DFT results

Tl2CdUS4 (No. 10) was studied in r2SCAN+rVV10, where its Tl 6s PDOS per atom integrated over occupied states equals 1.9, its Tl 6s-band center vs. VBM (occupied states) equals -5.15 eV, its Tl 6p PDOS per atom integrated over occupied states equals 0.9, its Cd 4d PDOS per atom integrated over occupied states equals 10, its Cd 4d-band center vs. VBM (occupied states) equals -8.91 eV and its U 6d PDOS per atom integrated over occupied states equals 2.4.

YCuZn (No. 12) was studied in r2SCAN meta-GGA, where its Y 4d PDOS per atom integrated over occupied states equals 2.5, its occupied Y 4d band center relative to the Fermi level equals -2.08 eV, its Cu 3d PDOS per atom integrated over occupied states equals 9.7, its occupied Cu 3d band center relative to the Fermi level equals -3.22 eV, its Zn 3d PDOS per atom integrated over occupied states equals 9.9 and its occupied Zn 3d band center relative to the Fermi level equals -7.32 eV.

Fe11InO16 (No. 63) was studied in r2SCAN+U, where its O 2p PDOS per atom integrated over occupied states equals 5.2 and its O 2p-band center vs. VBM (occupied states) equals -4.45 eV.

NiPdAu2 (No. 123) was studied in r2SCAN meta-GGA, where its Ni 3d PDOS per atom integrated over occupied states equals 8.8, its occupied Ni 3d band center relative to the Fermi level equals -1.45 eV, its Pd 4d PDOS per atom integrated over occupied states equals 9.4, its occupied Pd 4d band center relative to the Fermi level equals -2.08 eV, its Au 5d PDOS per atom integrated over occupied states equals 9.7 and its occupied Au 5d band center relative to the Fermi level equals -4.38 eV.